DFT results

1. MgZrIn [P4/nmm]: PET-MAD-S 1.6 (machine-learned potential) minimum optical phonon frequency ω_min at the Γ point (imaginary modes negative) 50.71 cm⁻¹
2. Sc5Bi4S [I4/mmm]: GGA-PBEsol minimum optical phonon frequency ω_min at the Γ point (imaginary modes negative) 32.77 cm⁻¹
3. La2VAlO6 [P4/mmm]: GGA-PBEsol minimum optical phonon frequency ω_min at the Γ point (imaginary modes negative) -115.3 cm⁻¹
4. Sr3Al [P4/mmm]: HSE12s minimum optical phonon frequency ω_min at the Γ point (imaginary modes negative) 55.49 cm⁻¹
5. WPt6Ga [P4/mmm]: GGA-PBEsol minimum optical phonon frequency ω_min at the Γ point (imaginary modes negative) 75.68 cm⁻¹
6. LiPd2 [Fd-3m]: GGA-PBEsol minimum optical phonon frequency ω_min at the Γ point (imaginary modes negative) 54.93 cm⁻¹
7. Zr12Al5GaN6 [P-62m]: PET-OMat-S (machine-learned potential) minimum optical phonon frequency ω_min at the Γ point (imaginary modes negative) 63.18 cm⁻¹
8. FeCo3Ni [P2_1/m]: GGA-PBEsol minimum optical phonon frequency ω_min at the Γ point (imaginary modes negative) 163.3 cm⁻¹
9. TiCr2Co9 [P4/mmm]: MACE-MPA-0 (machine-learned potential) minimum optical phonon frequency ω_min at the Γ point (imaginary modes negative) 112.0 cm⁻¹
10. Au2PdIn [I4/mmm]: GGA-PBEsol minimum optical phonon frequency ω_min at the Γ point (imaginary modes negative) 59.46 cm⁻¹
11. Hf2W2N3 [Imm2]: MACE-MPA-0 (machine-learned potential) minimum optical phonon frequency ω_min at the Γ point (imaginary modes negative) 65.16 cm⁻¹
12. NiAgCu2In2 [P3m1]: PET-OMat-S (machine-learned potential) minimum optical phonon frequency ω_min at the Γ point (imaginary modes negative) 60.83 cm⁻¹